formula & symmetry & theory & result \\
\hline
η-Nb₃Ni₂Si & - & DFT-r2SCAN & r2SCAN pairing gap variation over the Fermi surface, with spin-orbit correction if any 37 %; r2SCAN London penetration depth λL in the clean limit, including any SOC correction 156 nm; clean-limit coherence length (r2SCAN, with any SOC correction) 30 nm; λ⟨ω²⟩ (r2SCAN, with any SOC correction) 215 meV²; ω_log 14.1 meV \\
Cu4Au3Al2 & P-1 & DFT-r2SCAN & spin polarization P of the electric current (P < 0 for minority spin) 0.00 %; smallest principal value of the plasma frequency tensor 6.27 eV; largest plasma energy ħω_p along any direction 7.46 eV; resistivity × mean free path (ρλ) 10.3 10⁻¹⁶ Ω m²; ρλ along the best axis 9.0 10⁻¹⁶ Ω m²; resistivity scaling figure of merit ρ0 × λ (worst axis) 12.2 10⁻¹⁶ Ω m² \\